Computed values

reaction Ir(CH2CHCCH2)(Cp)* → Ir(Cp)* + CH2CHCCH2* on Ir(111) by rev-vdW-DF2 → iridium-carbon distance in the activated complex (bond being broken) 2.50 angstrom, magnitude of the TS imaginary frequency with the slab atoms held fixed 99 cm^-1, net atomic Bader charges summed over the adsorbate in the transition state 0.03 e, zero-point energy correction to the forward activation energy -0.02 eV